Within HSE06 on r²SCAN geometries, an O atom (bonded to 3 In and 1 Zn; 3.35 Å from the defect) at an O vacancy holding two H (charge +2; as one H on metal and a hydroxyl; the missing O was bonded to 3 In; nearest metals In at 2.1 Å, In at 2.5 Å, Zn at 2.8 Å, In at 2.9 Å and Zn at 3.4 Å) in amorphous In-Ga-Zn oxide (In:Ga:Zn = 4:2:3) (remark: such values missed their lab check; a learned potential made the glass) is found to have a quadrupole coupling C_Q of ¹⁷O of 3.29 MHz.
Within scalar-relativistic PBE0, the yttrium–tantalum neutral-atom pair in isolation (energy: CM frame, scattering: classical, potential: repulsive part, state: lowest found) (remark: not checked against measurements) is found to have a momentum-transfer cross section (at 100 eV) of 4.94 Å², a momentum-transfer cross section (at 300 eV) of 3.23 Å², a momentum-transfer cross section (at 1000 eV) of 1.85 Å² and a momentum-transfer cross section (at 3000 eV) of 1.03 Å².
A Ga atom (bonded to 5 O; 2.39 Å from the defect) at an O vacancy holding two H (charge +2; as one H on metal and a hydroxyl; the missing O was bonded to 1 In and 3 Ga; nearest metals Ga at 1.9 Å, Ga at 2.2 Å, Ga at 2.3 Å, In at 2.5 Å and Ga at 3.6 Å) in amorphous In-Ga oxide (In:Ga = 1:5) was studied in LAK on r²SCAN geometries (remark: such values missed their lab check; a learned potential made the glass), where its quadrupole coupling C_Q of ⁷¹Ga equals -30.0 MHz.
Within r2SCAN, Mo$_2$C (amorphous) (non-spin-polarized) (remark: not checked against measurements; a learned potential made the glass) is found to have a density of 9.02 g/cm³ and a density of states at the Fermi level of 0.53 states/(eV atom).
Within rev-vdW-DF2//r²SCAN+rVV10, the reaction Si-H* + AlMe2Cl → Si-AlMeCl* + CH4 (ligand exchange on a hydrogen-ended surface) on Si(100)-(2×1), with one H on each dimer atom (1.18 nm² cell) (remark: not checked against measurements) is found to have an adsorption energy before reaction (negative if bound) of -0.59 eV, a reaction energy (from the separated reactants to the separated products) of -0.68 eV, a reaction energy (from the separated reactants to the adsorbed products, before desorption) of -0.85 eV and a desorption energy of the gaseous product of 0.17 eV.
the gas-phase ion-pair formation e⁻ + IrMeCl → IrCl⁻ + CH3⁺ + e⁻ was studied in r²SCAN-D4//ωB97X-D3(BJ) (remark: not checked against measurements; a ground state's spin is unsure), where its thermochemical threshold energy at 0 K equals 10.83 eV.
A C atom (in C3H8Si; bonded to 3 H and Si; one of 2 alike) of the adsorbed product of the step O-SiMe3* + H → O-SiMe2(CH2)* + H2 (earlier: SiMe3(NMe2) binds at O-H and loses NMe2 as HNMe2) on OH-terminated α-cristobalite SiO$_2$(101) bearing 4.9 single Si–OH groups per square nanometer (adsorbate coverage of 0.61 per nm²) was studied in PBEsol ΔSCF on r²SCAN+rVV10 geometries (remark: its lab check passed, but had no case like this; the product may have lower forms), where its core-level C 1s binding energy (from the vacuum level of the adsorbate-free surface, calibrated to one measured line) equals 289.76 eV.
Within HSE06, an As dangling bond (backed by one As, one Ga and one In) near the interface of Al2O3 on As-terminated In0.5Ga0.5As(001) (0.9 Å into the In0.5Ga0.5As from interface 1, the upper As-terminated (001) face of In0.5Ga0.5As against Al2O3) (remark: one site in one model) is found to have a net spin moment (charge state +1) of 0.00 μB, a length of the As atom's shortest bond, to As (charge state +1) of 2.28 Å and an intrinsic atomic orbital (IAO) charge of the As atom (charge state +1) of -0.05 e.
the aqueous cleavage of the Ge-O bond of Ge(OGeH3)(OH)2-OGeH3 (a cluster model of GeO2) by H2O2 (keeping its O-O bond) (3 further explicit waters, etchant at 1 mol/L, associative path) was studied in ωB97M-V/SMD//B3LYP-D4 (remark: this method missed its lab check; a lower path may exist), where its gas-phase electronic part of the Gibbs energy barrier at 25 °C equals -26.3 kJ/mol, its continuum solvation part of the Gibbs energy barrier at 25 °C equals 37.9 kJ/mol, its zero-point part of the Gibbs energy barrier at 25 °C equals 1.6 kJ/mol, its thermal enthalpy part of the Gibbs energy barrier at 25 °C equals -6.6 kJ/mol and its entropic (-TΔS) part of the Gibbs energy barrier at 25 °C equals 69.5 kJ/mol.
The recoil ejection of NH from the surface of β-Si3N4(0001) with 6.0 Si-H and 6.0 NH per nm² (outward momentum normal to the surface imparted to the entire NH moiety, attached via 2 N–Si bonds with its N lying 1.22 Å beneath the topmost atom, 1.50 nm² simulation cell, 0 K) was studied in HSE06 on r²SCAN geometries (remark: not checked against measurements), where its frozen-atom removal energy (to take neutral NH far away with every atom frozen) equals 7.35 eV.
Within RPBE//rev-vdW-DF2, adsorbed H$_2$O on the Al-terminated γ-TiAl(110) surface (remark: the same calculation in rev-vdW-DF2 missed its lab check on binding energies) is found to have a harmonic free energy of adsorption at 10 Pa (200 °C) of 0.77 eV, a harmonic free energy of adsorption at 10 Pa (300 °C) of 0.97 eV and a harmonic free energy of adsorption at 10 Pa (400 °C) of 1.17 eV.
Platinum substituting for silicon (Pt$_{\mathrm{Si}}$) in rhodium silicide (RhSi) in Pnma, No. 62 was studied in r2SCAN (remark: not checked against measurements), where its formation energy relative to that of Pt's most stable site (extreme Rh-rich limit, where a native defect costs no energy) equals 0.00 eV, its formation energy relative to that of Pt's most stable site (extreme Si-rich limit, where a native defect costs no energy) equals 5.79 eV and its formation energy relative to that of Pt's most stable site (chemical potentials midway between their two extremes) equals 2.69 eV.
Within rev-vdW-DF2, CpH adsorbed on Ru(0001), with a quarter layer of O in hcp hollows (2×2) (0.99 intact molecules per nm²) (remark: not checked against measurements; a bond of the surface opens) is found to have an adsorption energy (negative if bound) of -1.28 eV.
a vacancy of S beside a vacancy of S in the same plane in free-standing monolayer 2H-WS2 was studied in dielectric-dependent range-separated hybrid r²SCAN (remark: such values missed their lab check), where its transition level above valence band (0/-1) equals 2.15 eV, its transition level below conduction band (0/-1) equals 0.78 eV and its transition level relative to the vacuum level (0/-1) equals -4.28 eV.
Within rev-vdW-DF2//r²SCAN+rVV10, the reaction Mo(PhEt)2 → C16H19Mo* + H* (by C-H scission; Mo(PhEt)2 = bis(ethylbenzene)molybdenum) at a full inhibitor layer of acetylacetone (enol) (bound by Hacac → C5H7O2* + ½ H2; 3.3 per nm²), less one molecule per cell, on bare molybdenum(110) (surface cell area 1.54 nm²) (remark: not checked against measurements) is found to have a transition-state energy (relative to the separated reactants) of 0.17 eV, an activation barrier (from the adsorbed state) of 0.97 eV, a shift of the transition-state energy by the inhibitor (inhibited less uninhibited surface, each at its best site) of 3.26 eV and a reaction energy (from the separated reactants to the adsorbed products) of -1.05 eV.
Within r2SCAN, an O atom (bonded to 2 In and 2 Ga; 3.16 Å from the defect) at interstitial H (charge -1; as a hydroxyl; nearest metals Ga at 2.4 Å, Ga at 2.5 Å, Zn at 2.5 Å, Ga at 2.6 Å and In at 2.7 Å) in InGaZnO$_4$ quenched into the amorphous state at 3 K ps⁻¹ (remark: such values missed their lab check; a learned potential made the glass; metals trap two of the electrons, and in HSE06 such forms are almost never as stable as charge +1; includes a lasting rearrangement of the glass) is found to have a quadrupole coupling C_Q of ¹⁷O of 3.49 MHz and a field-gradient asymmetry η of 0.83.
Within r2SCAN, hexagonal wurtzite Zn$_{0.67}$Mg$_{0.33}$O with 8.33% anion-site Se doping (fully relaxed, single Zn$_{32}$Mg$_{16}$O$_{44}$Se$_4$ SQS, single domain) (remark: the same calculation in r2SCAN+rVV10 missed its lab check) is found to have a piezoelectric constant d33 of 13.0 pm/V, a piezoelectric constant d31 of -6.0 pm/V, a piezoelectric constant d15 of -10.5 pm/V and a piezoelectric constant d33,f of a clamped film (along c) of 6.97 pm/V.
Within harmonic transition-state theory on RPBE//rev-vdW-DF2, the surface reaction SiHF$_2$_ads → SiHF_ads + F_ads on single-crystal W(110) is found to have a log10 of the forward rate constant in s⁻¹ (200 °C) of 9.6, a log10 of the forward rate constant in s⁻¹ (300 °C) of 10.2, a log10 of the forward rate constant in s⁻¹ (400 °C) of 10.6 and a log10 of the backward rate constant in s⁻¹ (300 °C, per site at unit coverages) of 8.9.
the Cr(CO)$_6$/m-HfO$_2$($\bar{1}$11) adsorption system, fluorinated surface with 18.3 fluorine atoms/nm² (0.76 intact molecules per nm²) was studied in HSE06-D3//r²SCAN+rVV10 (remark: not checked against measurements; the surface is metastable, as it has a lower form; a bond of the surface opens), where its adsorption energy (negative if bound) equals -0.76 eV.
Within ωB97X-D3(BJ), the reactant complex of the gas-phase ligand exchange Ni(CH2CHCH2)Cp + AlH3 → NiHCp + AlH2(CH2CHCH2) (singlet) is found to have a Al-C distance (bond that the reaction forms) of 3.60 Å and a Al-C Mayer bond order (bond that the reaction forms) of 0.00.
Within ωB97M-V//ωB97X-D3(BJ), the gas-phase dissociation InH2(NEt2)⁺ → InH2⁺ + NEt2 (remark: not checked against measurements) is found to have a dissociation energy at 0 K of 2.19 eV.
Within PBEsol, P substituting for W at the coincidence interface of tetragonal WSi2(110) with Si-terminated 3C-SiC(111) (one impurity atom per 0.71 nm², near-coincidence match of 4:9 surface cells, in-plane rotation 0.2°, misfit accommodated by straining SiC -1.7% and -2.5%) (remark: the same calculation in r2SCAN missed its lab check; an idealized interface, with no sites tried inside the SiC) is found to have a Rice-Wang change in the work of separation per solute atom (negative if embrittling) (solute on the WSi2 fracture surface) of -1.38 eV.
Within PBEsol, interstitial Fe in 4H-SiC in P63mc (4H polytype, charge +2) is found to have an on-site force constant of Fe (softest direction) of 21.1 eV/Å², an on-site force constant of Fe (intermediate direction) of 27.2 eV/Å² and an on-site force constant of Fe (stiffest direction) of 27.2 eV/Å².
Within RPBE, HI on Ir(111) with one fcc-hollow O per four surface Ir atoms in a (2×2) arrangement (0.98 intact molecules per nm²) (remark: at best metastable, as a reacted form is lower in r2SCAN+rVV10) is found to have a shortest bond from adsorbate I to surface Ir of 2.78 Å.